First-principles data

PBE predicts that the (1 0 0) surface of HfNi<sub>2</sub>Si<sub>2</sub> [I4/mmm] (slab thickness = 3.8 Å) has a work function Φ of 4.42 eV.

LDA gives the (001) surface of Ru2Al3 [I4/mmm] (14.3 Å film) a work function Φ of 3.45 eV.

PBE gives the (0 0 1) surface of Cu<sub>2</sub>NiSn [Cmcm] (slab thickness = 8.7 Å) a work function Φ of 4.55 eV.

PBE+D2 gives a sheet of TiMoSe<sub>4</sub> [Pmma] (layer number N = 1) a work function Φ of 5.55 eV.

PBEsol predicts that the (001) surface of rock-salt NbC [Fm-3m] (13.4 Å film) has a work function Φ of 3.84 eV. Measurements on NbC (Fm-3m) find a work function of 4.02 eV (298 K).

PBE predicts that the (1 0 1) surface of L10 NiFe [P4/mmm] (slab thickness = 12.4 Å) has a work function Φ of 4.86 eV.

PBE gives the (100) surface of TiSi [Cmmm] (9.1 Å film) a work function Φ of 3.89 eV.

WC gives the (0 1 0) surface of Co<sub>4</sub>HfZrSi<sub>4</sub> [C2/m] (slab thickness = 5.5 Å) a work function Φ of 4.35 eV.

PBE gives a (010) film of Ga<sub>3</sub>Sn (thickness: approx. 8 Å, indexing: ordered cell, substitution: Ge for outermost Sn) a work function Φ of 4.39 eV.

r2SCAN+rVV10 gives the (1 1 1) surface of fluorite-type CoSi<sub>2</sub> (slab thickness = 9.2 Å) a work function Φ of 5.37 eV. In experiments on CoSi2 (Fm-3m), the work function is 4.62 eV (polycrystal).

PBEsol predicts that the (0 1 0) surface of PbBi [P2<sub>1</sub>/m] (slab thickness = 17.9 Å) has a work function Φ of 3.94 eV.

PBEsol gives the (11-20) surface of AuCuSn<sub>2</sub> [P-6m2] (slab thickness = 8.6 Å) a work function Φ of 4.32 eV.

PBEsol predicts that the (1 1 1) surface of fcc Al (slab thickness = 21.0 Å) has a work function Φ of 4.08 eV. When it is measured, the work function is 4.25 eV (single crystal, (111) face, clean surface).

PBEsol gives a (110) film of Fe<sub>3</sub>Al (thickness ≈ 8 Å) a work function Φ of 4.81 eV.

PBE predicts that the (11-20) surface of WC-type NbN (slab thickness = 7.3 Å) has a work function Φ of 3.62 eV. As measured, NbN (phase not stated) has a work function of 3.92 eV.

PBE predicts that the (010) surface of PtNiGeSi [Pmc21] (17.7 Å film) has a work function Φ of 4.47 eV.

PBE predicts that the (1 0 0) surface of GaAl<sub>4</sub>N<sub>5</sub> [C2/m] (slab thickness = 16.8 Å) has a work function Φ of 5.08 eV.

optB86b-vdW gives the (110) surface of WGeSi [I4mm] (13.9 Å film) a work function Φ of 4.54 eV.

r2SCAN gives the (111) surface of delta-TiH2 [Fm-3m] (10.2 Å film) a work function Φ of 4.11 eV.

BLYP predicts that the point defect V<sub>Te</sub><sup>0</sup> (next to 3 Ge) in a sheet of GeSb<sub>2</sub>Te<sub>4</sub> (28-atom simulation cell) (remark: doubtful) has a work function Φ of 3.79 eV.

PBE predicts that a (100) film of InBi (about 10 Å thick, with As for the outermost Bi) has a work function Φ of 4.23 eV.

r2SCAN predicts that the (001) surface of AgAl [I41/amd] (6.3 Å film) has a work function Φ of 4.44 eV.

BLYP predicts that the (11-20) surface of NbWCN [P3m1] (slab thickness = 8.8 Å) has a work function Φ of 3.68 eV.

PBE predicts that the (1 1 0) surface of Li<sub>2</sub>ZnGe [F-43m] (slab thickness = 8.6 Å) has a work function Φ of 3.32 eV.